DFT results

formula  symmetry  method  minimum eigenvalue of the hole effective-mass tensor [m₀]  highest hole effective mass in any crystal direction [m₀]  density of states effective mass of holes mdh [m₀]  vertical energy spacing from the valence band edge to the next band below [eV]  minimum energy spacing between the highest and second-highest valence bands near the band edge [eV]  magnitude of the exchange splitting of the valence band edge [eV]
LiMnP  Fddd, orthorhombic  r2SCAN+rVV10  0.80  4.71  1.47  0.10  0.06  0.00
CuCr2Se2SCl  P41, tetragonal  r2SCAN  1.57  9.56  2.84  0.15  0.05  0.23